Within DFT (r2SCAN), PtAu2O5 [Cmmm] is found to have a theoretical least direct gap of 0.69 eV.
Within hybrid DFT (HSE06), ordered ThHf0.5Zr1.5Se3S3 [P-1] is found to have a theoretical least direct gap of 1.41 eV and a theoretical band gap with spin-orbit coupling of 1.18 eV.
K6MgSi8 [I-42m] was studied in hybrid DFT (HSE06), where its theoretical least direct gap equals 0.70 eV.
Y2(CN2)3 [C2/m] was studied in hybrid DFT (HSE06), where its theoretical least direct gap equals 3.78 eV.
Within hybrid DFT (HSE06), MgNiFeRuO6 [R3] is found to have a theoretical least direct gap of 2.31 eV.
Be2B6O11 [P1] was studied in hybrid DFT (HSE06), where its theoretical least direct gap equals 8.85 eV.
Li2BeCl4 [Pmn21] was studied in r2SCAN0, where its theoretical least direct gap equals 8.06 eV and its density equals 1.88 g/cm³.
FeSiN2 [Pna21] was studied in hybrid DFT (HSE06), where its theoretical least direct gap equals 3.49 eV.